DFT results

At the DFT (PBEsol) level, orthorhombic Fe1 Ni1 Pd1 Pt1 (No. 47) (+2% uniaxial strain along [001]) shows a net magnetic moment μ of 1.2 μ_B/atom.
According to rSCAN, trigonal Se5 Ta2 Te3 W2 (No. 156) has a mean density of states in a window of roughly ±0.4 eV centred on E_F of 0.375 states/eV per atom.
At the MACE-MPA-0 (machine-learned potential) level, VGe2 (Pnma) shows an E_f of -0.1 eV atom⁻¹.
At the MACE-MPA-0 (machine-learned potential) level, monoclinic Ge1 In2 O7 Si1 (No. 8) shows an E_f of -2.1 eV atom⁻¹.